Simulation summary

Calculations on ScCo2Sn [Fm-3m] with r2SCAN meta-GGA yield a bulk modulus of 127 GPa.

Calculations on Hg2Mn3O8 [C2/m] with r2SCAN+U yield a nearest neighbours (Mn–O) of 1.86 Å and a nearest neighbours (Hg–O) of 2.22 Å.

With r2SCAN meta-GGA, we obtain for YPd2Ge [Pnma] a colour CIELAB (L*) of 78, a colour CIELAB (a*) of -2, a colour CIELAB (b*) of 7 and a colour CIELAB (C*) of 8.

With r2SCAN meta-GGA, we obtain for CaCoIr [Imma] a states at the Fermi level per eV per atom of its element (Ca 3d) of 0.17, a states at the Fermi level per eV per atom of its element (Co 3d) of 0.54 and a states at the Fermi level per eV per atom of its element (Ir 5d) of 0.73.

Calculations on Bi3AuO7 [C222_1] with HSE06 hybrid DFT yield a calculated band gap of 0.1 eV.

With r2SCAN meta-GGA, we obtain for YHf2P3 [P-3m1] a volume of 19 Å³ per atom.

Calculations on Ta3Pd2Pt2 [Cmmm] with r2SCAN meta-GGA yield an interband ε2 (0.5 eV) of 77, an interband ε2 (0.75 eV) of 59, an interband ε2 (1 eV) of 44, an interband ε2 (1.25 eV) of 38, an interband ε2 (1.5 eV) of 32 and an interband ε2 (2 eV) of 24.

With r2SCAN+rVV10, we obtain for C7H13BF3N [P21/m] a hole mass (at 12° from c) of 6.8 m_e, a hole mass (at 12° from the normal to the bc plane) of 9.3 m_e and a hole mass (along b) of 11 m_e.